RuIr (P-6m2, #187); GGA-PBEsol; near-Fermi-level density of states (DOS, window half-width ≈ 0.2 eV): 0.914 states/eV per atom; Fermi velocity averaged over the Fermi surface: 5.299 10⁵ m/s
rock-salt AlN(110) surface, 21.5-Å-thick slab; SevenNet-l3i5 (machine-learned potential); surface energy γ: 2.99 J m-2
Hf3CN2 (I4/mmm), (110) surface, 11.4 Å film; GGA-PBEsol; near-Fermi-level density of states (DOS, window half-width ≈ 0.2 eV): 0.248 states/eV per atom
ilmenite-type NaNbO3(10-11) surface (R-3, #148), 8.9-Å-thick slab; GGA-PBEsol; electron affinity χ: 2.63 eV